Simulation summary

Compound & System & Theory & Remark & ΔN$_{Bader}$ of the electrode due to the defect (positive for electrons gained) & Shortest bond length of the C atom, to O [Å] & Charge state of the C atom by Bader charge partitioning [e] \\
\hline
C on O's site in a stack of amorphous HfO2 between TiN(001) electrodes with 5.2 more O per nm² & 8.1 Å from the electrode's outer plane at interface 1, in the amorphous HfO2, at a site bonded to 4 Hf, 8.6×10¹³ per cm² & HSE06 & one site in one model; the defect moves or rebonds away from this site; includes another atom's leaving its site & 1.53 & 1.3 & 1.23 \\